DFT results

Crystal  Symmetry  Functional  Calculated monolayer band gap [eV]
Sb3SeBr4Cl3  P3m1  hybrid DFT (HSE06)  2.50
Li₂MgSe₂O₆  P3̄  hybrid DFT (HSE06)  6.02
MnAg₂BaBr₈  P1̄  hybrid DFT (HSE06)  1.17
Mn₄Co₂CaO₁₂  P1  hybrid DFT (HSE06)  3.71